First-principles data

Compound	Theory	Shortest bond from adsorbate C to surface Mo [Å]	Longest C-C bond length within the adsorbate [Å]	Longest C-H bond length within the adsorbate [Å]
CCCHCHCC/Mo(110) adsorption system	rev-vdW-DF2	2.05	1.46	1.10